Calculated properties

Compound & Space group & Case & Theory & Remark & Result \\
\hline
Hf2TiSe3S3 & P1 & at 1.5 GPa & r²SCAN+D3(BJ) & without LO-TO splitting & top zone-centre optical mode 327 cm⁻¹ \\
ZnMgAu₂ & P4/mmm & - & DFT (PBEsol) & - & lowest zone-centre optic mode frequency (negative when imaginary) 63.54 cm⁻¹ \\